Calculated properties

Calculations on SiF2CH3* → CH3* + SiF2* on the Si-terminated HfSi(210) surface (b < c < a) with optB88-vdW//rev-vdW-DF2 (remark: not checked against measurements) yield a ΔE of reaction with adsorbates at infinite separation of 0.84 eV.